Computed values

## Ag-Cu compound Ag₂Cu₃ (R3̄m)
LDA results
formation energy: 0.24 eV per atom

## CaMgW2O8 (I-4)
r2SCAN results
formation energy: -2.69 eV per atom

## Sr-Al-La-In compound SrAlLaIn (P4mm)
SCAN+rVV10 results
formation energy: -0.44 eV per atom

## TiSn₂S₄Se₂ (P3̄m1)
LDA results
remark: doubtful: it includes the strain energy of another functional's geometry
formation energy: -0.68 eV per atom

## ZrSn₃SSe₇ (P3m1)
HSE06+D3(BJ) results
formation energy: -0.74 eV per atom

## Mo-W compound Mo₃W (Pm3̄n)
HSE06 results
formation energy: 0.13 eV per atom

## Ir-Rh-In compound IrRhIn₂ (Pmmm)
r2SCAN+SOC results
formation energy: -0.32 eV per atom

## HfCu2 (P6/mmm)
PET-OMat-S (machine-learned potential) results
formation energy: -0.15 eV per atom

## Zn₅S₃Se₂ (I4̄m2)
LDA results
formation energy: -0.74 eV per atom

## CsGaTe₂ (cesium gallium telluride) (C2)
PBEsol results
formation energy: -0.67 eV per atom

## Fe2Ga (I4/mcm)
SevenNet-l3i5 (machine-learned potential) results
formation energy: 0.10 eV per atom

## LiNaZnS2 (C2/c)
HSE06 results
formation energy: -1.14 eV per atom

## Pt-Ag-Cu compound Pt₄AgCu₅ (Pmmm)
MACE-MPA-0 (machine-learned potential) results
formation energy: -0.10 eV per atom

## Ti-Mo-Ni compound Ti₃MoNi₂ (P4/mmm)
HSE06 results
remark: doubtful: it includes the strain energy of another functional's geometry
formation energy: -0.25 eV per atom

## MgTi2Zr (P4mm)
r2SCAN-L results
formation energy: 0.03 eV per atom

## TiV₂SiC₄ (P3m1)
HSE06 results
formation energy: -0.07 eV per atom

## Sc-Rh-Cu compound ScRh₂Cu (P4/mmm)
LDA results
formation energy: -0.53 eV per atom

## InGaSeS (Pm)
PET-OMAD-S (machine-learned potential) results
formation energy: -0.44 eV per atom

## Y₂Pt₃PdSi₂ (yttrium platinum palladium silicide) (P3m1)
TPSS results
remark: doubtful: it includes the strain energy of another functional's geometry
formation energy: -1.01 eV per atom

## Mg₃Nb₂O₈ (magnesium niobium oxide) (C2/m)
LDA results
formation energy: -2.99 eV per atom

## W3Cr5 (P4/mmm)
mBEEF results
formation energy: 0.20 eV per atom

## Al-La-Y compound AlLa₂Y (I4̄m2)
PBEsol results
formation energy: -0.15 eV per atom

## CaSF (C2/m)
SOGGA results
formation energy: -2.61 eV per atom

## K-Rb-Mg-Bi compound K₃RbMg₄Bi₄ (I4mm)
HSE06 results
formation energy: -0.58 eV per atom

## MgZn3Te4 (Pmm2)
PBEsol results
formation energy: -0.49 eV per atom

## CaScNi2Ga2 (P-3m1)
r2SCAN results
formation energy: -0.55 eV per atom

## Ti₄ZnInO₂ (titanium zinc indium oxide) (P6̄m2)
HSE06 results
formation energy: -1.32 eV per atom

## MnAuNi (I4mm)
SCAN results
remark: not the ground state; doubtful: it includes the strain energy of another functional's geometry
formation energy: -0.22 eV per atom

## SbGa3Se4Te2 (Cm)
optB86b-vdW results
remark: doubtful: it includes the strain energy of another functional's geometry
formation energy: -0.32 eV per atom

## Sr-Zn-Ga-Al compound Sr₂ZnGa₃Al₄ (P4̄m2)
PET-OMAD-S (machine-learned potential) results
formation energy: -0.34 eV per atom

## Cs₂SbOF₅ (I4mm)
PBEsol results
formation energy: -2.46 eV per atom

## Hf₂Zr₂CN (Cmmm)
OFR2 results
formation energy: -1.08 eV per atom